Task: estimate the PBEsol+D3(BJ) result for trigonal CsKSF6 [P312, No. 149].
Answer: electron effective mass m* 2.20 m₀

Q: What does TPSS give for monoclinic BaO6Br2 [C2/c, No. 15] (remark: doubtful)?
A: The electron effective mass m* is 1.52 m₀.

Task: estimate the DFT-PBEsol result for monoclinic Ti4PdPtNi2Si4 [Pm, No. 6] (on the lattice of Hf4PdPtNi2Si4).
Answer: electron effective mass m* 1.34 m₀

Task: estimate the DFT-PBEsol result for tetragonal Na2ZnSnSe4 [I-42m, No. 121] (at 1 GPa) (remark: doubtful: two programs disagree under PBEsol).
Answer: electron effective mass m* 0.39 m₀